Simulation summary

compound; case; theory; remark; core-level C 1s binding-energy shift (relative to C bonded to 2 O and C in gaseous EtCOOH) [eV]; final-state (screening) part of the C 1s shift (relative to C bonded to 2 O and C in gaseous EtCOOH) [eV]
dried amorphous SiO2, with strained, exposed Si and 1.4 free OH per nm²; C atom (bonded to 2 O and C) of intact adsorbed EtCOOH, coverage 0.69 per nm²; r²SCAN ΔSCF on r²SCAN+rVV10 geometries; "not checked against measurements; one small patch, and a learned potential made the glass; the surface is metastable, as it has a lower form; at best metastable, as a reacted form is lower; less sure, as electrons probably drifted into a level that the hole pulls down"; 0.87; -1.32